Task: estimate the strained cells' stresses (r2SCAN+rVV10) result for ordered Bi2Te2.5S0.5 (R-3m) (temperature: 600, bands: hse06, carriers: holes, doping: 19).
Answer: longitudinal elastic modulus (AMSET input) 52 GPa

Q: What does strained cells' stresses (r2SCAN+rVV10) give for ordered In0.5Ga0.5As0.5P0.5 (R3m) (temperature: 600, bands: hse06, carriers: holes, doping: 19)?
A: The longitudinal elastic modulus (AMSET input) is 122 GPa.

Q: What does strained cells' stresses (r2SCAN+rVV10) give for Mg2CdTe3 (Imm2) (temperature: 600, bands: hse06, carriers: electrons, doping: 19)?
A: The longitudinal elastic modulus (AMSET input) is 57 GPa.

Task: estimate the strained cells' stresses (r2SCAN) result for Cd3Te2S (Cc) (temperature: 600, bands: hse06, carriers: electrons, doping: 19).
Answer: longitudinal elastic modulus (AMSET input) 66 GPa

Task: estimate the strained cells' stresses (r2SCAN+rVV10) result for BiSe2 (C2/m).
Answer: longitudinal elastic modulus (AMSET input) 52 GPa

Task: estimate the strained cells' stresses (r2SCAN+rVV10) result for Zn3BeS4 (I-42m) (temperature: 600, bands: hse06, carriers: electrons, doping: 19).
Answer: longitudinal elastic modulus (AMSET input) 141 GPa

Task: estimate the strained cells' stresses (r2SCAN) result for chalcopyrite cadmium silicon phosphide (temperature: 300, bands: hse06, carriers: holes, doping: 19).
Answer: longitudinal elastic modulus (AMSET input) 141 GPa

Q: What does strained cells' stresses (r2SCAN+rVV10) give for olivine-type Ca2SiSe4?
A: The longitudinal elastic modulus (AMSET input) is 62 GPa.

Q: What does strained cells' stresses (r2SCAN+U) give for mercurous tungstate (C2/c) (temperature: 900, bands: hse06, carriers: holes, doping: 19)?
A: The longitudinal elastic modulus (AMSET input) is 91 GPa.

Q: What does strained cells' stresses (r2SCAN+D4) give for AuSbS (Pca21)?
A: The longitudinal elastic modulus (AMSET input) is 54 GPa.

Q: What does strained cells' stresses (r2SCAN+rVV10) give for Sr3CeS7 (Imm2)?
A: The longitudinal elastic modulus (AMSET input) is 89 GPa.

Q: What does strained cells' stresses (r2SCAN) give for Ga4Sb2S9 (P-3c1)?
A: The longitudinal elastic modulus (AMSET input) is 113 GPa.

Q: What does strained cells' stresses (r2SCAN) give for ordered Hg0.25Cd0.75S (Pmn21)?
A: The longitudinal elastic modulus (AMSET input) is 81 GPa.

Task: estimate the strained cells' stresses (r2SCAN) result for Ba4Bi2O (I4mm) (temperature: 600, bands: hse06, carriers: holes, doping: 19).
Answer: longitudinal elastic modulus (AMSET input) 58 GPa

Q: What does strained cells' stresses (r2SCAN+rVV10) give for cadmium telluride?
A: The longitudinal elastic modulus (AMSET input) is 61 GPa.

Q: What does strained cells' stresses (r2SCAN) give for Mg3WN4 (Pmn21)?
A: The longitudinal elastic modulus (AMSET input) is 212 GPa.